We ran r²SCAN on Hf3SnO8 in R-3m and found that its crystallographic density Dx is 10.11 g/cm^3, its ⟨dNN⟩ is 2.177 angstrom, its lattice parameter a is 3.546 angstrom, its lattice constant c is 35.41 angstrom and its average distance from the Sn site to its 8 nearest neighbors is 2.196 angstrom.

When MgSn3Se3Te in Pmm2 is calculated with r²SCAN, the crystallographic density Dx is 5.670 g/cm^3, the ⟨dNN⟩ is 2.877 angstrom, the lattice parameter a is 4.205 angstrom, the cell length b is 6.075 angstrom, the lattice constant c is 8.541 angstrom and the average distance from the Sn site to its 6 nearest neighbors is 3.044 angstrom.

We ran r²SCAN on ScHfIn4 in F-43m and found that its crystallographic density Dx is 8.401 g/cm^3, its ⟨dNN⟩ is 3.042 angstrom, its lattice parameter a is 8.142 angstrom and its average distance from the In site to its 6 nearest neighbors is 2.879 angstrom.

Measurements on TiSe2 (hexagonal, P-3m1) find a density of 5.26 g/cm³. We ran r²SCAN+D3(BJ) on TiSe2 in P63/mmc and found that its crystallographic density Dx is 5.145 g/cm^3, its ⟨dNN⟩ is 2.567 angstrom, its lattice parameter a is 3.483 angstrom, its lattice constant c is 12.65 angstrom and its average distance from the Se site to its 3 nearest neighbors is 2.567 angstrom.

We ran r²SCAN+D3(BJ) on HfSbTe4 in C2/m and found that its crystallographic density Dx is 7.032 g/cm^3, its ⟨dNN⟩ is 2.902 angstrom, its lattice parameter a is 15.06 angstrom, its cell length b is 3.942 angstrom, its lattice constant c is 7.367 angstrom and its conventional-cell β is 118.9 °.

When SrBa3Ti4O12 in Amm2 is calculated with r²SCAN, the crystallographic density Dx is 5.773 g/cm^3, the ⟨dNN⟩ is 2.092 angstrom, the lattice parameter a is 7.928 angstrom, the cell length b is 7.932 angstrom, the lattice constant c is 8.078 angstrom and the mean first-shell distance ⟨R⟩ for the Ba site is 2.795 angstrom.

When Y2Pt2O5 in P42/m is calculated with PBEsol, the crystallographic density Dx is 9.663 g/cm^3, the ⟨dNN⟩ is 2.077 angstrom, the lattice parameter a is 6.422 angstrom, the lattice constant c is 5.400 angstrom and the average distance from the Pt site to its 4 nearest neighbors is 2.020 angstrom.

When Li2AuSb in F-43m (-0.75% uniaxial strain along [110]) is calculated with PBEsol, the crystallographic density Dx is 8.031 g/cm^3, the ⟨dNN⟩ is 2.812 angstrom, the min. Au–1NN distance is 2.811 angstrom, the longest Au–X distance (X = first-shell neighbor) is 2.821 angstrom and the average transverse strain is 0.281 %.

We ran r²SCAN on ordered Zn0.2Cd0.8Se0.4Te0.6 in Cm and found that its crystallographic density Dx is 5.632 g/cm^3, its ⟨dNN⟩ is 2.659 angstrom, its lattice parameter a is 23.29 angstrom, its cell length b is 4.440 angstrom, its lattice constant c is 6.243 angstrom and its conventional-cell β is 105.4 °.

We ran r²SCAN on Ba2Au5Sb2P in P-4m2 and found that its crystallographic density Dx is 9.923 g/cm^3, its ⟨dNN⟩ is 2.884 angstrom, its lattice parameter a is 5.107 angstrom, its lattice constant c is 9.844 angstrom and its average distance from the P site to its 4 nearest neighbors is 2.753 angstrom.

We ran r²SCAN on CaSn2S3 in P-3m1 and found that its crystallographic density Dx is 4.226 g/cm^3, its ⟨dNN⟩ is 2.886 angstrom, its lattice parameter a is 4.095 angstrom, its lattice constant c is 10.11 angstrom and its average distance from the S site to its 6 nearest neighbors is 2.904 angstrom.

We ran PBEsol on Pd3NiAu2 in P4/mmm (spins alternating (100) planes) and found that its crystallographic density Dx is 14.56 g/cm^3 and its ⟨dNN⟩ is 2.671 angstrom.